DFT results

compound & symmetry & functional & average nearest-neighbor distance around In (CN = 2) [Å] & average nearest-neighbor distance around Ga (CN = 2) [Å] \\
\hline
Y4Fe4InGa & C2/m, monoclinic & DFT-r2SCAN & 2.807 & 2.741 \\